According to DFT-r2SCAN, Cl substituting for S in Be3ZnS2Se2 [Cmm2] (1 in 8) (remark: doubtful: the k-mesh, or the interpolation on it, may be too coarse) has a ⟨dNN⟩ (dopant site, 4-fold coordination) of 2.522 Å. According to DFT-HSE06, Au substituting for Li (4-fold site) in Li2O [Pnma] (1 in 32) (remark: doubtful: the result may have an error that comes from the set-up or the analysis) has a ⟨dNN⟩ (dopant site, 4-fold coordination) of 2.182 Å.